Calculated properties

- WV (space group Pm-3m): r²SCAN net magnetic moment μ 0.00 Bohr magnetons per atom
- Ga8Y3 (space group Immm): r²SCAN net magnetic moment μ 0.00 Bohr magnetons per atom
- Co7Fe8B2 (space group P4/mbm): r²SCAN net magnetic moment μ 2.06 Bohr magnetons per atom
- Hf2B2C (space group R-3m): r²SCAN net magnetic moment μ 0.00 Bohr magnetons per atom
- Cd3InNS3 (space group Cm): r2SCAN+rVV10 net magnetic moment μ 0.00 Bohr magnetons per atom
- Re2Si (space group P-62m): r²SCAN net magnetic moment μ 0.00 Bohr magnetons per atom
- GaIr4Pr (space group Pmma): r²SCAN (remark: 4f moments left out) net magnetic moment μ 0.00 Bohr magnetons per atom
- VTi3C4 (space group R-3m): r²SCAN net magnetic moment μ 0.00 Bohr magnetons per atom
- Ni3CoFe2Mn3 (space group P4mm): r²SCAN net magnetic moment μ 2.39 Bohr magnetons per atom
- Al2IrNi4Ti (space group I4/mmm): r²SCAN net magnetic moment μ 0.00 Bohr magnetons per atom
- hexagonal zirconium monoxide: r²SCAN net magnetic moment μ 0.00 Bohr magnetons per atom
- Zr6Al2O (space group Fm-3m): r²SCAN net magnetic moment μ 0.00 Bohr magnetons per atom